1. WC-type MoN (P-6m2), +2% strain along [1-100], no Poisson relaxation: AM05 density of states N(E) averaged over approximately EF ± 0.2 eV 0.549 states/eV per atom, average band velocity magnitude at EF 6.200 10⁵ m/s
2. Mn3GeO4 (Cm), +2% strain along [010], no Poisson relaxation: rev-vdW-DF2 calculated band gap Eg 0.00 eV
3. CaF2-type NiSi2: GGA-PBEsol a-axis lattice constant 5.390 angstrom, crystallographic density Dx 4.871 g/cm³, mean nearest-neighbor separation 2.334 angstrom, minimum first-shell distance around Si 2.334 angstrom, longest Si–neighbour distance in the first coordination sphere 2.334 angstrom [lab value: a = 5.406 Å (cubic), density 4.859 g/cm³ (C1, X-ray)]
4. NbMo2WSe8 (Pmm2): optB88-vdW density of states N(E) averaged over approximately EF ± 0.4 eV 0.331 states/eV per atom
5. KLaSn2O6 (P4/mmm), initial space group P4/mmm: GGA-PBEsol average volume per atom 13.4 Å³ per atom
6. Bi3Sb5 (R3m), shear strain of +6.75% between the [0001] and [11-20] directions: PET-OMat-S+D3(BJ) (machine-learned potential) strain energy 11.16 meV per atom, shear stress component 1.586 GPa
7. BAl3As4 (Amm2), (100) in-plane biaxial strain of -1.5%: GFN1-xTB (tight binding) average volume per atom 19.1 Å³ per atom
8. Co3NiCu (R3m), +0.8% uniaxial strain along [0001]: GGA-PBEsol (remark: doubtful) mean lateral strain ε_lat -0.175 %